[SevenNet-l3i5 (machine-learned potential)] Pt3Ni5Ge3Si5 (Pm), +1.5% biaxial strain in the (001) plane: cell volume per atom = 14 Å³ per atom
[PET-MAD-S 1.6 (machine-learned potential)] HfZr2S6 (P-3m1, No. 164), -3.6% biaxial strain in the (10-10) plane: cell volume per atom = 19 Å³ per atom
[PET-OMAD-S (machine-learned potential)] AuCuSn2 (R3, No. 146): bulk modulus B = 85 GPa
[PBEsol] ZrVC2 (P4/mmm, No. 123), on the lattice of ZrTaC2: ρλ figure of merit for basal-plane transport = 12.81 10⁻¹⁶ Ω m²